| Compound | Space group | Functional | Remark | Energy of mixing from ScB2 and YB2 in the P6/mmm structure [meV/atom] |
|---|---|---|---|---|
| YScB<sub>4</sub> | Pmmm, no. 47 | vdW-DF-C09 | doubtful: it includes the strain energy of another functional's geometry | 29.18 |
| Y<sub>3</sub>ScB<sub>8</sub> | P6/mmm, no. 191 | vdW-DF-C09 | doubtful: it includes the strain energy of another functional's geometry | 20.45 |